- hcp Y [P63/mmc]: WC density of states within about 0.2 eV of the Fermi energy 1.991 states/eV per atom, ⟨v_F⟩ 2.563 10⁵ m/s
- TaOTe [Cmmm]: PBE density of states within about 0.2 eV of the Fermi energy 0.618 states/eV per atom, Voigt–Reuss–Hill shear modulus 59.06 GPa, E_VRH 154.1 GPa
- MoCoSi [P-62m], uniaxial strain ∥ [11-20]: +1.5%, transverse dimensions constant: PBE density of states within about 0.2 eV of the Fermi energy 1.123 states/eV per atom, strain energy 3.196 meV atom⁻¹, tension-positive uniaxial stress 5.490 GPa
- PbWS2Se2 [P2/m], uniaxial [001] strain of +1.6%: rev-vdW-DF2 (remark: doubtful) density of states within about 0.2 eV of the Fermi energy 0.355 states/eV per atom
- C40 niobium disilicide, -3.6% (0001) biaxial strain, out-of-plane dimension fixed: PBEsol density of states within about 0.2 eV of the Fermi energy 0.422 states/eV per atom, strain energy 60.29 meV atom⁻¹, direction-averaged in-plane stress σ_ip (positive for tension) -19.77 GPa
- CaF2-type cobalt disilicide, uniaxial [111] strain of +0.5%: PBE density of states within about 0.2 eV of the Fermi energy 0.350 states/eV per atom, ⟨v_F⟩ 7.380 10⁵ m/s, strain energy 0.244 meV atom⁻¹, tension-positive uniaxial stress 1.169 GPa
- rocksalt zirconium nitride [Fm-3m]: PBEsol density of states within about 0.2 eV of the Fermi energy 0.340 states/eV per atom, ⟨v_F⟩ 10.05 10⁵ m/s
- Cs2TlAuBr6 [Fm-3m]: PBEsol density of states within about 0.2 eV of the Fermi energy 0.337 states/eV per atom
- Ru5GeSi4 [R-3m], shear strain of +1.2% between the [1-100] and [11-20] directions: PBEsol density of states within about 0.2 eV of the Fermi energy 0.145 states/eV per atom, strain energy 0.631 meV atom⁻¹, τ_shear 1.345 GPa
- bismuth vanadate [Cmmm], at the lattice parameters of InVO4: PBEsol (remark: doubtful) density of states within about 0.2 eV of the Fermi energy 0.133 states/eV per atom
- ZrW2TiSi4 [Pm], shear strain of +3% between the [010] and [001] directions: PBEsol density of states within about 0.2 eV of the Fermi energy 0.645 states/eV per atom, strain energy 4.862 meV atom⁻¹, τ_shear 3.506 GPa
- LaMnZn2 [P4/mmm], uniaxial [100] strain of -2%: PBEsol density of states within about 0.2 eV of the Fermi energy 0.776 states/eV per atom, electron spin polarization in an energy window around E_F -9.91 %, highest spin magnetic moment among all atomic sites 3.315 Bohr magnetons, strain energy 0.632 meV atom⁻¹, tension-positive uniaxial stress -0.533 GPa
- In2O [Pn-3m]: PBEsol density of states within about 0.2 eV of the Fermi energy 0.526 states/eV per atom, second-order elastic constant C11 74.04 GPa, second-order elastic constant C12 48.48 GPa, second-order elastic constant C44 -11.79 GPa
- ZrTiNbN3 [I4mm]: PBE density of states within about 0.2 eV of the Fermi energy 0.438 states/eV per atom
- HfNiGeSi [Pmn21]: AM05 density of states within about 0.2 eV of the Fermi energy 0.315 states/eV per atom
- LuMg3 [Pm-3m]: r2SCAN density of states within about 0.2 eV of the Fermi energy 0.698 states/eV per atom, ⟨v_F⟩ 5.856 10⁵ m/s
- Ta2VC3 [P-6]: PBEsol density of states within about 0.2 eV of the Fermi energy 0.489 states/eV per atom
- PdCo3Ge4 [Pm]: PBE density of states within about 0.2 eV of the Fermi energy 0.466 states/eV per atom
- Sn2Si3C4Ge [R3m], -0.5% biaxial strain in the (0001) plane: PBEsol density of states within about 0.2 eV of the Fermi energy 0.110 states/eV per atom, strain energy 0.772 meV atom⁻¹, direction-averaged in-plane stress σ_ip (positive for tension) -1.608 GPa
- SrCa [Pm-3m]: LDA density of states within about 0.2 eV of the Fermi energy 1.408 states/eV per atom, ⟨v_F⟩ 2.451 10⁵ m/s
- TaWSe4, free-standing 2D crystal: PBE density of states within about 0.2 eV of the Fermi energy 0.532 states/eV per atom
- Al3C2F [P-4m2]: PBE density of states within about 0.2 eV of the Fermi energy 0.138 states/eV per atom
- TiMo7 [P2/m]: LDA (VWN) density of states within about 0.2 eV of the Fermi energy 0.553 states/eV per atom
- diiron carbide [Pnnm], (100)-plane biaxial strain: -1.5%: LDA density of states within about 0.2 eV of the Fermi energy 0.812 states/eV per atom, electron spin polarization in an energy window around E_F -53.49 %, highest spin magnetic moment among all atomic sites 1.642 Bohr magnetons